crystal  symmetry  system  functional  result
intermetallic Hf2Ag  #139  -  DFT (r2SCAN)  shear modulus 58 GPa; Young's modulus 150 GPa
barium magnesium telluride (Ba2MgTe3)  #62  -  hybrid DFT (HSE06)  calculated least direct gap 2.29 eV
lutetium zirconium oxide (Lu2ZrO5)  #12  -  DFT (r2SCAN)  net moment 0.0 μB/atom
Cd2Na2O6Te  #12  -  rev-vdW-DF2  volume 14 Å³/atom
cesium sodium silver telluride (CsNaAg2Te2)  #12  -  r2SCAN+rVV10  density 5.54 g/cm³; energy above competing phases 22 meV/atom; cohesive energy 2.90 eV/atom
lanthanum nickel aluminum silicide (La2Ni4AlSi3)  #115  (104) face, non-spin-polarized  DFT (r2SCAN)  surface energy 1.5 J/m2
lutetium tungsten oxide (Lu6WO12)  #148  -  DD-r2SCANH with spin-orbit coupling  calculated band gap 5.0 eV
Ba4I3Te2  #164  -  DFT (r2SCAN)  least plasma energy over polarisations 0.03 eV; ratio of the second-greatest to the greatest of the three principal plasma energies 1; share of sunlight that a flat surface absorbs 75 %; plasmonic quality −ε1/ε2 at 1550 nm 0.04; reflectance at 1550 nm 58 %; contrast of the reflectance between polarisations at 1550 nm 18 points